NiCrV4O12 [P1] by r2SCAN+U → ratio of bulk modulus to shear modulus 2.15, longitudinal sound velocity 5.88 km s⁻¹, shear-wave speed c$_s$ 3.15 km s⁻¹, average sound velocity 3.52 km s⁻¹, Θ$_D$ 445 K, glass limit of κ$_{lat}$ 1.2 W m-1 K-1
Sc$_2$AgSe [#63] by r2SCAN (remark: metallic, and in good metals electrons carry most of the heat) → ratio of bulk modulus to shear modulus 2.19, longitudinal sound velocity 4.99 km s⁻¹, shear-wave speed c$_s$ 2.66 km s⁻¹, average sound velocity 2.97 km s⁻¹, Θ$_D$ 323 K, glass limit of κ$_{lat}$ 0.76 W m-1 K-1
BaIr$_2$Zn$_2$B [#123] by r2SCAN (remark: metallic, and in good metals electrons carry most of the heat) → ratio of bulk modulus to shear modulus 1.37, longitudinal sound velocity 4.46 km s⁻¹, shear-wave speed c$_s$ 2.71 km s⁻¹, average sound velocity 3.00 km s⁻¹, Θ$_D$ 343 K, glass limit of κ$_{lat}$ 0.81 W m-1 K-1
Ca$_2$Rh$_3$CuAs$_4$ [#115] by r2SCAN (remark: metallic, and in good metals electrons carry most of the heat) → ratio of bulk modulus to shear modulus 4.74, longitudinal sound velocity 4.60 km s⁻¹, shear-wave speed c$_s$ 1.87 km s⁻¹, average sound velocity 2.11 km s⁻¹, Θ$_D$ 240 K, glass limit of κ$_{lat}$ 0.67 W m-1 K-1